Within HISS, oxygen-vacancy–nitrogen complex near the interface of an amorphous SiO2 film on amorphous InGaZnO4 (0.7 Å into the amorphous InGaZnO4 from interface 2) (remark: one site in one model; a lower structure may be missing; not checked against measurements) is found to have a defect passivation energy, N2 molecule reference, mid-gap Fermi level of amorphous InGaZnO4 (negative = energy released) of 2.85 eV and a passivation reaction energy with NH3 as source and 3/2 H2 as by-product, EF at mid-gap of amorphous InGaZnO4 (negative if exothermic) of 4.08 eV.